Computed values

Calculations on ScZrCu4Ga2 (P-6m2) with r²SCAN yield an ε_2 at 0.5 eV excluding the intraband (Drude) term of 27, an ε_2 at 0.75 eV excluding the intraband (Drude) term of 34, an ε_2 at 1 eV excluding the intraband (Drude) term of 20, an ε_2 at 1.25 eV excluding the intraband (Drude) term of 16, an ε_2 at 1.5 eV excluding the intraband (Drude) term of 18 and an ε_2 at 2 eV excluding the intraband (Drude) term of 17.
Calculations on GaAuCuPd (Pmmm) with r²SCAN yield an ε_2 at 0.5 eV excluding the intraband (Drude) term of 30, an ε_2 at 0.75 eV excluding the intraband (Drude) term of 31, an ε_2 at 1 eV excluding the intraband (Drude) term of 27, an ε_2 at 1.25 eV excluding the intraband (Drude) term of 16, an ε_2 at 1.5 eV excluding the intraband (Drude) term of 12 and an ε_2 at 2 eV excluding the intraband (Drude) term of 14.
Calculations on AuPdTiHf (P4mm) with r²SCAN yield an ε_2 at 0.5 eV excluding the intraband (Drude) term of 32, an ε_2 at 0.75 eV excluding the intraband (Drude) term of 59, an ε_2 at 1 eV excluding the intraband (Drude) term of 37, an ε_2 at 1.25 eV excluding the intraband (Drude) term of 27, an ε_2 at 1.5 eV excluding the intraband (Drude) term of 27 and an ε_2 at 2 eV excluding the intraband (Drude) term of 18.
Calculations on HfMg (P-3m1) with r²SCAN yield an ε_2 at 3 eV excluding the intraband (Drude) term of 15 and an ε_2 at 5 eV excluding the intraband (Drude) term of 5.3.
With r²SCAN, we obtain for AlCuCa2 (Amm2) an ε_2 at 3 eV excluding the intraband (Drude) term of 4.2 and an ε_2 at 5 eV excluding the intraband (Drude) term of 3.3.
Calculations on GaPd2La2 (Immm) with r²SCAN yield an ε_2 at 0.5 eV excluding the intraband (Drude) term of 44, an ε_2 at 0.75 eV excluding the intraband (Drude) term of 36, an ε_2 at 1 eV excluding the intraband (Drude) term of 36, an ε_2 at 1.25 eV excluding the intraband (Drude) term of 29, an ε_2 at 1.5 eV excluding the intraband (Drude) term of 25 and an ε_2 at 2 eV excluding the intraband (Drude) term of 19.
With r²SCAN, we obtain for Nb4Mo3Re (Pmmm) an ε_2 at 3 eV excluding the intraband (Drude) term of 22 and an ε_2 at 5 eV excluding the intraband (Drude) term of 21.
Calculations on Bi3CuTi2 (P-4m2) with r²SCAN yield an ε_2 at 0.5 eV excluding the intraband (Drude) term of 40, an ε_2 at 0.75 eV excluding the intraband (Drude) term of 35, an ε_2 at 1 eV excluding the intraband (Drude) term of 25, an ε_2 at 1.25 eV excluding the intraband (Drude) term of 23, an ε_2 at 1.5 eV excluding the intraband (Drude) term of 26 and an ε_2 at 2 eV excluding the intraband (Drude) term of 26.
Calculations on La2Ru2I (P63/mmc) with r2SCAN+rVV10 yield an ε_2 at 3 eV excluding the intraband (Drude) term of 18 and an ε_2 at 5 eV excluding the intraband (Drude) term of 7.0.
Calculations on V3GeC (Cmcm) with r²SCAN yield an ε_2 at 3 eV excluding the intraband (Drude) term of 13 and an ε_2 at 5 eV excluding the intraband (Drude) term of 12.
With r²SCAN, we obtain for Sc5PSe5 (C2/m) an ε_2 at 3 eV excluding the intraband (Drude) term of 7.5 and an ε_2 at 5 eV excluding the intraband (Drude) term of 8.0.
With r²SCAN, we obtain for CaLa2Ni (Cmcm) an ε_2 at 3 eV excluding the intraband (Drude) term of 10 and an ε_2 at 5 eV excluding the intraband (Drude) term of 4.4.
With r²SCAN, we obtain for PtIrRh2 (P4/mmm) an ε_2 at 3 eV excluding the intraband (Drude) term of 15 and an ε_2 at 5 eV excluding the intraband (Drude) term of 4.1.
Calculations on Ru2NbAl (P4/mmm) with r²SCAN yield an ε_2 at 0.5 eV excluding the intraband (Drude) term of 13, an ε_2 at 0.75 eV excluding the intraband (Drude) term of 13, an ε_2 at 1 eV excluding the intraband (Drude) term of 13, an ε_2 at 1.25 eV excluding the intraband (Drude) term of 15, an ε_2 at 1.5 eV excluding the intraband (Drude) term of 24 and an ε_2 at 2 eV excluding the intraband (Drude) term of 29.
With r²SCAN, we obtain for Rh2CaSi (P63/mmc) an ε_2 at 3 eV excluding the intraband (Drude) term of 8.0 and an ε_2 at 5 eV excluding the intraband (Drude) term of 4.9.
With r²SCAN, we obtain for Zr6P2N (C2/m) an ε_2 at 3 eV excluding the intraband (Drude) term of 13 and an ε_2 at 5 eV excluding the intraband (Drude) term of 9.6.